Computed values

## rutile SnO2, [001], [110] shear strain component = +2.4%
r2SCAN+D3(BJ) results
strain energy: 2.173 meV atom⁻¹
shear stress: 2.418 GPa

## Mg2Cd2Hg2TeS5 (C2), +1.5% uniaxial strain along [010]
MACE-MPA-0 (machine-learned potential) results
strain energy: 0.380 meV atom⁻¹
uniaxial stress σ (positive in tension): 0.302 GPa